[DFT-PBEsol] AgAu3SnSb in Pmm2: cell volume per atom = 20 Å³/atom
[PET-OMAD-S (machine-learned potential)] NaLi2V3O6 in Cm (remark: without LO-TO splitting): highest phonon wavenumber at q = 0 (without LO–TO splitting) = 718 cm-1
[PET-MAD-S 1.6 (machine-learned potential)] hexagonal AsBaLi in P-6m2: formation energy = -1.1 eV/atom
[SevenNet-0 (machine-learned potential)] Ni5In in P-62m: G_VRH = 50.52 GPa, Hill-averaged Young's modulus = 136.4 GPa, single-crystal elastic constant C11 = 193.4 GPa, single-crystal elastic constant C12 = 111.6 GPa, single-crystal elastic constant C13 = 123.7 GPa, single-crystal elastic constant C33 = 287.2 GPa